Calculated properties

crystal  space group  functional  result
Zr3Co2CuAl3  P-62m  r2SCAN meta-GGA  resistivity times mean free path along worst axis 120 ×10⁻¹⁶ Ω m²
VMnP  P-62m  r2SCAN meta-GGA  resistivity times mean free path along worst axis 27.5 ×10⁻¹⁶ Ω m²; spin polarisation of current -2 %